DFT results

1. cubic Sc2O3 (Ia-3), Cl on O's site next to a vacancy of O, in the lowest form on its migration path: r²SCAN (remark: a rival form or path lies close; not checked against measurements) lowest principal value of the elastic dipole (positive if it expands the crystal) (charge +3, Fermi level at the valence band top) 7.5 eV, middle principal value of the elastic dipole (positive if it expands the crystal) (charge +3, Fermi level at the valence band top) 18.1 eV, highest principal value of the elastic dipole (positive if it expands the crystal) (charge +3, Fermi level at the valence band top) 20.4 eV
2. amorphous InGaZnO4, O atom (neighbours Zn at 1.97 Å (which has 4 O), Zn at 1.98 Å (4 O), In at 2.09 Å (5 O), Zn at 2.27 Å (4 O); 2.37 Å from the defect) at an O vacancy (charge 0; the missing O was bonded to 1 In and 3 Zn; nearest metals Zn at 1.7 Å, Zn at 1.9 Å, In at 2.0 Å, Zn at 2.5 Å and Ga at 3.5 Å), 1 eV broadening, energy scale calibrated to ZnO's measured peak: LAK with a full core hole on r2SCAN geometries (remark: such values missed their lab check; a learned potential made the glass; it may ionize in a larger cell) onset of the O K-edge absorption (where the cross-section reaches 0.25 Mb) 531.56 eV, centroid of the O K-edge absorption (over 528 to 548 eV) 538.14 eV, peak energy of the O K-edge absorption (1st of 3 peaks) 533.6 eV, peak energy of the O K-edge absorption (2nd of 3 peaks) 536.7 eV, peak energy of the O K-edge absorption (3rd of 3 peaks) 542.4 eV
3. hydrogenated amorphous silicon carbonitride (SiCN:H) with 21% H (modelled as Si46N32C26H28), reaction Si-C + NH3 → Si-NH2 + H-C of one molecule with one Si-C bond, at one 1.9 Å bond picked as typical, with the attacked Si bonded to 2 N and 2 C, and the leaving C to 2 H and 2 Si at angles of 107°, 110° and 112° to the bond: PBE0-D3(BJ) on r2SCAN+rVV10 geometries (remark: the glass is a bond-switching model; this glass's gap and easiest reactions may be those of defects; the highest of 2 saddles; a higher saddle may lie on the way) calculated gap of the cell at Γ (at the transition state) 2.78 eV
4. gaseous SiF(NMe2), name: (dimethylamido)fluorosilicon: r2SCAN-D4//ωB97X-D3(BJ) (remark: not checked against measurements) vertical ionization energy 9.03 eV, adiabatic ionization energy 8.61 eV
5. CoCl$_2$* + Al* → AlCl* + CoCl* on the Al/Co-terminated CoAl(110) surface: optB88-vdW//rev-vdW-DF2 (remark: this method puts whole depositions too far uphill; the program warned about an electronic state) reaction energy (each species adsorbed separately) -1.12 eV
6. aqueous [Bi(C2H3N3)(OH)(H2O)4]²⁺, pentagonal pyramidal, singlet, ligand bound by 1 ring N, protonated at ring N; ligand, in any protonation state: 1,2,4-triazole: B3LYP-D4/C-PCM with no outer waters bond length from Bi to the ligand's ring N 2.520 Å, bond length from Bi to hydroxide 2.111 Å, shortest bond length from Bi to water 2.475 Å, longest bond length from Bi to water 2.586 Å
7. Si(OMe)4 adsorbed on α-cristobalite SiO2(101) with 4.9 single silanols per nm², coverage 0.61 per nm², intact: r2SCAN+rVV10 deformation energy of the surface 0.23 eV, deformation energy of the adsorbate 0.15 eV, interaction energy of the deformed adsorbate and surface -1.40 eV, nonlocal dispersion term of the adsorption energy -0.42 eV
8. Ni3Sn-type MoRh$_3$, r2SCAN structure: r2SCAN + spin-orbit coupling + Boltzmann transport with a constant relaxation time (remark: the same calculation in r2SCAN missed its lab check on Hall coefficients for a constant mean free path) ordinary weak-field Hall coefficient at 295 K (negative if electron-like) (field along a) 3.05 ×10⁻¹⁰ m³/C, ordinary weak-field Hall coefficient at 295 K (negative if electron-like) (field along c) 6.71 ×10⁻¹⁰ m³/C, ordinary weak-field Hall coefficient at 295 K (negative if electron-like) (averaged over directions) 4.27 ×10⁻¹⁰ m³/C
9. sinoite (disilicon dinitride oxide), O-O pair (O$_{N}$–O$_{N}$), in its lowest form at each charge: HSE (remark: not checked against measurements) relaxation volume (charge -2, Fermi level at the valence band top) 10.3 Å³, relaxation volume (charge -2, Fermi level at the conduction band bottom) -8.2 Å³, slope of the formation energy with tensile biaxial strain in the (001) plane (charge -2, Fermi level at the valence band top) -94 meV/%, slope of the formation energy with tensile strain under uniaxial stress along [100] (charge -2, Fermi level at the valence band top) -1 meV/%
10. (41$\bar{5}$4) TB in TaN (WC structure): r²SCAN (remark: not checked against measurements; a lower structure may exist) grain boundary energy 3.455 J/m², excess volume per area 0.70 Å
11. the gas-phase reaction CpH → Cp + H: r2SCAN+rVV10//PBE0-D3(BJ) reaction enthalpy at 298 K 325.2 kJ/mol
12. gaseous MoOCl(OEt), name: chloro(ethoxo)oxomolybdenum: ωB97M-V//ωB97X-D3(BJ) change in the cation's energy on relaxing from the neutral's geometry -0.44 eV, change in the anion's energy on relaxing from the neutral's geometry -0.14 eV
13. amorphous carbon-doped silicon oxide (SiCOH) with a methyl/Si molar ratio of unity (represented by Si$_{22}$C$_{22}$O$_{33}$H$_{66}$), one H2O molecule, at one cell's lowest site, centred 2.04 Å from the nearest atom of the undisturbed glass, closest contact H to O 1.90 Å: PBE0-D3(BJ) on r2SCAN+rVV10 geometries (remark: not checked against measurements; the glass is a bond-switching model) solution energy (from the free gas, negative if bound) -0.50 eV
14. gas-phase dissociative ionization e⁻ + MoPhCl5 → MoPhCl4 + Cl⁺ + 2 e⁻: B2GP-PLYP-D3(BJ)//ωB97X-D3(BJ) (remark: not checked against measurements) thermochemical threshold energy at 0 K 14.31 eV
15. amorphous Ga-Zn oxide (Ga:Zn = 1:1), Ga atom (bonded to 4 O at 1.84 to 1.89 Å) (the lower in coupling of 2 such), defect-free, quenched sample 2: LAK on r2SCAN geometries (remark: such values missed their lab check; a learned potential made the glass) quadrupole coupling C_Q of ⁷¹Ga -16.3 MHz
16. aqueous [Bi(C3H4N2)(H2O)7]³⁺, dodecahedral, singlet, ligand bound by 1 ring N, protonated at ring N; ligand, in any protonation state: pyrazole: B3LYP-D4/C-PCM with no outer waters O-H bond length of the most positive H 0.972 Å, zero-point energy 635.5 kJ/mol, coordination number of Bi 8
17. sapphire (alumina), Ta at an interstitial site (Ta$_{i}$), charge +3, atom: O with 2 Al at 1.80 to 1.82 Å and 1 Ta at 1.90 Å, 1.9 Å from the defect: r²SCAN Bader charge of O (ground state) -1.43 e, change in the Bader charge of O (from the perfect crystal) 0.24 e
18. 5-layer stack of WS2 in AbA BcB CaC AcA CaC stacking, sites lettered from the bottom, anions in capitals: rev-vdW-DF2 with spin-orbit coupling (remark: not checked against measurements) mean electrostatic potential at layer 2's atoms minus layer 1's (from the bottom) -51.7 mV, mean electrostatic potential at layer 3's atoms minus layer 2's (from the bottom) -60.9 mV, mean electrostatic potential at layer 4's atoms minus layer 3's (from the bottom) -1.1 mV, mean electrostatic potential at layer 5's atoms minus layer 4's (from the bottom) -8.2 mV
19. lanthanum- and fluorine-doped Hf$_{0.5}$Zr$_{0.5}$O$_2$ in the nonpolar Pbcn o-phase (6.25% of cation sites and 3.12% of anion sites, respectively), stress-free, one quasi-random Hf15Zr15La2O62F2 cell: HSE06 on r2SCAN+rVV10 geometries (remark: not checked against measurements) calculated band gap (counting any defect levels) 6.17 eV
20. β-Si$_3$N$_4$(0001), surface coverage 6.0 NH$_2$ nm⁻² and 6.0 NH nm⁻², reaction N-H* + SiH4 → N-SiH3* + H2 (first ligand exchange), 1.50 nm² cell: transition-state theory on rev-vdW-DF2//r2SCAN+rVV10 (remark: r2SCAN+rVV10 missed its lab check on barriers) log10 of the rate of crossing the barrier in s⁻¹ (from the gas at 1 Torr, per free site, 100 °C) -13.8, log10 of the rate of crossing the barrier in s⁻¹ (from the gas at 1 Torr, per free site, 200 °C) -10.4, log10 of the rate of crossing the barrier in s⁻¹ (from the gas at 1 Torr, per free site, 300 °C) -8.1, log10 of the rate of crossing the barrier in s⁻¹ (from the gas at 1 Torr, per free site, 400 °C) -6.6, log10 of the rate constant of crossing the barrier in s⁻¹ (from the adsorbed state, 100 °C) -6.2, log10 of the rate constant of crossing the barrier in s⁻¹ (from the adsorbed state, 200 °C) -2.5
21. an isolated pair of neutral Ni and Tc atoms, lowest electronic state found, relative to the separate atoms: scalar-relativistic r2SCAN (remark: not checked against measurements; r2SCAN's free Tc atom has a configuration that isn't the lowest in CCSD(T)) interaction energy (0.9 Å apart) 180.9 eV, interaction energy (1 Å apart) 108.5 eV, interaction energy (1.1 Å apart) 65.12 eV, interaction energy (1.2 Å apart) 38.77 eV, interaction energy (1.3 Å apart) 22.62 eV, interaction energy (1.4 Å apart) 12.75 eV
22. gas-phase dissociative electron attachment e⁻ + ZnH(NHtBu) → Zn(NHtBu)⁻ + H: PBE0-D3(BJ)//ωB97X-D3(BJ) (remark: not checked against measurements) thermochemical threshold energy at 0 K 2.14 eV
23. amorphous oxide of In and Ga in the atomic ratio 1:5, O atom (neighbours Ga at 1.84 Å (which has 4 O), Ga at 1.85 Å (5 O), Ga at 1.95 Å (5 O)), defect-free, quenched sample 2: LAK ΔSCF on r2SCAN geometries (remark: not checked against measurements; a learned potential made the glass) core-level O 1s binding-energy shift (relative to its element's mean in the defect-free film) 0.41 eV
24. B31 rhodium silicide: HSE (remark: not checked against measurements) ballistic conductance per area (across the (111) plane) 0.270 ×10¹⁵ S/m², ballistic conductance per area (mean over all planes) 0.226 ×10¹⁵ S/m²